We ran vdW-DF2 on a V_Te⁰ center (next to 2 Mo and 1 W) in Mo3WS4Te4 in Pmm2, no. 25 (24-atom simulation cell, with respect to the elemental phases) (remark: doubtful: it includes the strain energy of another functional's geometry) and found that its formation energy is 1.30 eV.
We ran HSE06 on a V_Ta⁰ center (site 2 of 3) in W6Ta5Ti in C2/m, no. 12 (24-atom simulation cell, with respect to the elemental phases) (remark: doubtful: it includes the strain energy of another functional's geometry) and found that its formation energy is 5.41 eV.
We ran r²SCAN+D3(BJ) on a neutral H interstitial in TiSiO4 in F-43m (24-atom cell, from the pure elements) and found that its formation energy is 2.17 eV.
We ran rev-vdW-DF2 on a Ti_Pd⁰ center in PdTiTe4 in P-3m1, no. 164 (24-atom simulation cell, with respect to the elemental phases) (remark: doubtful: it includes the strain energy of another functional's geometry) and found that its formation energy is -1.12 eV.
When a neutral In interstitial in Ag6InSb in P4/mmm (32-atom cell, from the pure elements) is calculated with LDA (remark: doubtful: it includes the strain energy of another functional's geometry), the formation energy is 0.61 eV.
We ran HSE06 on a V_Si⁰ center (site 1 of 5) in MoSi5C6 in P3m1, no. 156 (48-atom simulation cell, with respect to the elemental phases) (remark: doubtful: it includes the strain energy of another functional's geometry) and found that its formation energy is 7.50 eV.
We ran r²SCAN on a neutral Si vacancy (5-fold site) in YIr2Si2 in P4/nmm (30-atom cell, from the pure elements) (remark: doubtful: it includes the strain energy of another functional's geometry) and found that its formation energy is 3.94 eV.
When a Ga_Cr⁰ center in GaCr3Zn2Se8 in R-3m, no. 166 (28-atom simulation cell, with respect to the elemental phases) is calculated with vdW-DF2 (remark: not the ground state; doubtful: it includes the strain energy of another functional's geometry), the formation energy is 0.79 eV.
We ran SevenNet-0+D3(BJ) (machine-learned potential) on a V_Cu⁰ center in Cu2NaH2Se2O10 in C2/m, no. 12 (34-atom simulation cell, with respect to the elemental phases) and found that its formation energy is 3.93 eV.
We ran HSE06 on a neutral Ga vacancy (site 3 of 4) in Y2ScGa9 in P4/mmm (48-atom cell, from the pure elements) (remark: doubtful: it includes the strain energy of another functional's geometry) and found that its formation energy is 0.82 eV.
When an As_i⁰ center in Ga4AsSb3 in P-4m2, no. 115 (32-atom simulation cell, with respect to the elemental phases) is calculated with r²SCAN+SOC (remark: doubtful: it includes the strain energy of another functional's geometry), the formation energy is 2.85 eV.
When a Pt_In⁰ center (3-fold site) in In5PtBa in P4/mmm, no. 123 (28-atom simulation cell, with respect to the elemental phases) is calculated with LDA (remark: doubtful: it includes the strain energy of another functional's geometry), the formation energy is 0.83 eV.
When a Ni_Si⁰ center (9-fold site) in Ni4ZrHf2Si4 in C2/m, no. 12 (33-atom simulation cell, with respect to the elemental phases) is calculated with r²SCAN+rVV10, the formation energy is 1.82 eV.
We ran LDA on a V_Ge⁰ center in Ni6FeGe in P4/mmm, no. 123 (32-atom simulation cell, with respect to the elemental phases) (remark: doubtful: it includes the strain energy of another functional's geometry) and found that its formation energy is 3.16 eV.
We ran HSE06 on a V_Ga⁰ center (2-fold site) in Ga9Co2Ba in P6/mmm, no. 191 (24-atom simulation cell, with respect to the elemental phases) (remark: doubtful: it includes the strain energy of another functional's geometry) and found that its formation energy is 2.06 eV.
We ran BEEF-vdW on a Rh_i⁰ center in Rh4TiCa2As3 in P-4m2, no. 115 (30-atom simulation cell, with respect to the elemental phases) (remark: doubtful: it includes the strain energy of another functional's geometry) and found that its formation energy is 1.63 eV.
We ran PBEsol on a neutral S vacancy in MgZn2SSe2 in I-4m2 (54-atom cell, from the pure elements) and found that its formation energy is 3.82 eV.
When a neutral Nb vacancy in Sr2LaNbN4 in Pmn21 (32-atom cell, from the pure elements) is calculated with PBEsol, the formation energy is 12.89 eV.
We ran r²SCAN+rVV10 on a V_P⁰ center (site 1 of 5) in Ga5InP5As in Cm, no. 8 (36-atom simulation cell, with respect to the elemental phases) and found that its formation energy is 1.95 eV.
We ran r²SCAN on a V_Se⁰ center (site 1 of 3) in Mo2Se3Te in R3m, no. 160 (24-atom simulation cell, with respect to the elemental phases) (remark: doubtful: it includes the strain energy of another functional's geometry) and found that its formation energy is 3.08 eV.
When a V_Au⁰ center in InAu4 in C2/m, no. 12 (Au-rich limit, 30-atom supercell) is calculated with HSE06 (remark: doubtful: it includes the strain energy of another functional's geometry), the formation energy is 0.36 eV.
We ran HSE06 on a neutral Rh-on-Al antisite (8-fold site) in Rh3CoAl4 in P4/mmm (32-atom cell, from the pure elements) (remark: doubtful: it includes the strain energy of another functional's geometry) and found that its formation energy is 3.34 eV.
We ran PBEsol on a V_O⁰ center (next to 1 Hf and 1 Mn) in MnHf2Ba3O9 in P-3m1, no. 164 (30-atom simulation cell, with respect to the elemental phases) (remark: doubtful) and found that its formation energy is 4.68 eV.
When a neutral Co vacancy in TiWCoPt in Pmmm (32-atom cell, from the pure elements) is calculated with PBEsol, the formation energy is 2.54 eV.
We ran optB88-vdW on a Pt_Sn⁰ center (next to 4 S and 2 Se) in PtSnS3Se in C2/m, no. 12 (48-atom simulation cell, with respect to the elemental phases) (remark: doubtful: it includes the strain energy of another functional's geometry) and found that its formation energy is -0.01 eV.
We ran PBEsol on a V_Ba⁰ center in In2Zn3Ba2 in C2/m, no. 12 (28-atom simulation cell, with respect to the elemental phases) and found that its formation energy is 2.59 eV.
We ran PBEsol on a V_Si⁰ center in SnCdSiO5 in C2/c, no. 15 (48-atom simulation cell, with respect to the elemental phases) and found that its formation energy is 12.39 eV.
When a Ge_i⁰ center in PdIr3Ca2Ge4 in P-4m2, no. 115 (30-atom simulation cell, with respect to the elemental phases) is calculated with PBEsol, the formation energy is 1.99 eV.
When a V_Pt⁰ center (12-fold site) in Pt3YP in Pm, no. 6 (30-atom simulation cell, with respect to the elemental phases) is calculated with r²SCAN+SOC (remark: doubtful: it includes the strain energy of another functional's geometry), the formation energy is 1.73 eV.
We ran rVV10 on a V_Se⁰ center (site 1 of 3) in Mo4S2Se3Te3 in P1, no. 1 (24-atom simulation cell, with respect to the elemental phases) (remark: doubtful: it relaxed to a cell whose proportions differ from the given one's by over 8%) and found that its formation energy is 2.78 eV.
We ran GAM on a neutral Te vacancy (site 1 of 7) in WMo3STe7 in Cm (24-atom cell, from the pure elements) (remark: doubtful: it includes the strain energy of another functional's geometry) and found that its formation energy is 1.89 eV.
When a V_Pd⁰ center (site 3 of 5) in AgPd14Nb in P4/mmm, no. 123 (32-atom simulation cell, with respect to the elemental phases) is calculated with PBEsol, the formation energy is 1.69 eV.